Q: What does HSE06 give for F on O's site in ferroelectric LiTaO3 in R3c (with the pure elements as reservoirs) (remark: not checked against measurements)?
A: The defect formation enthalpy with the Fermi energy at midgap is -1.52 eV, the most stable charge state with the Fermi level at midgap is 1 e, the formation energy (charge +1, Fermi level at VBM) is -4.26 eV and the formation energy (charge 0, Fermi level at VBM) is 0.93 eV.

Task: estimate the rev-vdW-DF2 with HSE06 band edges result for Sn on As's site in α-As2Te3 in C2/m (on the 4i site with 6 Te neighbours at a mean 2.87 Å, with the pure elements as reservoirs) (remark: not checked against measurements).
Answer: defect formation enthalpy with the Fermi energy at midgap -0.16 eV and most stable charge state with the Fermi level at midgap 1 e

Task: estimate the r2SCAN with HSE06 band edges result for Cr on Nb's site in ferroelectric LiNbO3 in R3c (with the pure elements as reservoirs) (remark: not checked against measurements).
Answer: defect formation enthalpy with the Fermi energy at midgap 4.55 eV and most stable charge state with the Fermi level at midgap -1 e

Task: estimate the r2SCAN with HSE06 band edges result for substitutional Sn on the Hf site (Sn_Hf) in t-hafnia (Δμi = 0 for all elements, relative to the elemental phases) (remark: not checked against measurements).
Answer: defect formation enthalpy with the Fermi energy at midgap 6.19 eV and most stable charge state with the Fermi level at midgap 0.00 e

Task: estimate the rev-vdW-DF2 with HSE06 band edges result for Cr on Al's site in α-AlF3 in R-3c (with the pure elements as reservoirs) (remark: not checked against measurements).
Answer: defect formation enthalpy with the Fermi energy at midgap 3.80 eV and most stable charge state with the Fermi level at midgap 0.00 e

Q: What does r2SCAN with HSE06 band edges give for substitutional Ir on the Al site (Ir_Al) in CuAu-I GaAlAs2 (ordered structure, atoms exchanged with the bulk elements) (remark: a lower state may be missing; not checked against measurements)?
A: The defect formation enthalpy with the Fermi energy at midgap is 2.92 eV and the most stable charge state with the Fermi level at midgap is 0.00 e.

Q: What does HSE06 give for an interstitial Na atom (Na_i) in anatase titanium dioxide in I41/amd (Δμi = 0 for all elements, relative to the elemental phases) (remark: a lower state may be missing; not checked against measurements)?
A: The defect formation enthalpy with the Fermi energy at midgap is -1.50 eV, the most stable charge state with the Fermi level at midgap is 1 e and the formation energy (charge +1, Fermi level at VBM) is -3.34 eV.

Q: What does HSE06 give for B on Cd's site in wurtzite CdSe in P63mc (with the pure elements as reservoirs) (remark: not checked against measurements)?
A: The defect formation enthalpy with the Fermi energy at midgap is 2.04 eV, the most stable charge state with the Fermi level at midgap is 1 e and the formation energy (charge +1, Fermi level at VBM) is 1.25 eV.